{"formula": "B2 MnRh", "xc": "HSE06", "density of states within about 0.2 eV of the Fermi energy [states/eV per atom]": 0.467, "electron spin polarization in an energy window around EF [%]": 6.66, "largest atomic spin magnetic moment [μB]": 4.309, "experimental value": "MnRh (tetragonal CuAu (L1_0) type, P4/mmm): ordered moment = 2.3 μB (for Mn, 77 K, neutron diffraction)"}
{"formula": "AlInGaBSb2As2", "sg": "Pm", "xc": "PBEsol", "highest Γ-point phonon frequency of the simulation cell [cm⁻¹]": 526.4, "energy of mixing ΔE_mix (reference states: AlInGaBAs4 and AlInGaBSb4, both in space group Pm) [meV atom⁻¹]": 22.5}
{"formula": "Cu2ZnSnS4", "sg": "I-4", "case": "+3.6% biaxial strain in the (001) plane, other dimensions held", "xc": "r²SCAN+SOC", "elastic strain energy [meV atom⁻¹]": 24.35, "mean in-plane normal stress in the tension-positive convention [GPa]": 5.038}
{"formula": "ErFe2Si2", "sg": "I4/mmm", "case": "-2% biaxial strain in the (001) plane", "xc": "SevenNet-l3i5 (machine-learned potential)", "average volume per atom [Å3/atom]": 14.5}
{"formula": "Y2TeSeF2", "sg": "C2/m", "xc": "MACE-MPA-0 (machine-learned potential)", "average volume per atom [Å3/atom]": 23.6}
{"formula": "WMo3", "sg": "C2/m", "xc": "PBEsol+SOC", "density of states within about 0.4 eV of the Fermi energy [states/eV per atom]": 0.628}
{"formula": "MnIrPtAu", "sg": "Pmmm", "xc": "r2SCAN", "formation enthalpy [eV atom⁻¹]": -0.17}
{"formula": "Sc3Zn2Cd", "sg": "P4/mmm", "case": "on the lattice of Sc3Zn2In", "xc": "r2SCAN", "bulk resistivity × MFP, c direction [10⁻¹⁶ Ω m²]": 13.67}